r2SCAN+rVV10 predicts that SmH2I in R-3m, No. 166 has a formation enthalpy of -1.08 eV per atom.

r²SCAN predicts that intermetallic NbFe3 in R-3m, No. 166 has a formation enthalpy of 0.07 eV per atom.

r²SCAN gives the scandium manganese silicide ScMn6Si6 in P6/mmm, No. 191 a formation enthalpy of -0.43 eV per atom.

r2SCAN+rVV10 gives C3H3N7O3 in P-1, No. 2 a formation enthalpy of 0.03 eV per atom.

r2SCAN+rVV10 gives the lanthanum gold nitride La5Au2N2 in Ima2, No. 46 a formation enthalpy of -1.06 eV per atom.

r²SCAN predicts that Li4TcO4 in P-1 has a formation enthalpy of -1.98 eV per atom.

r²SCAN predicts that the scandium platinum sulfide Sc2PtS in Cmcm, No. 63 has a formation enthalpy of -1.69 eV per atom.

r²SCAN predicts that intermetallic La3Ag3Au in Imm2, No. 44 has a formation enthalpy of -0.41 eV per atom.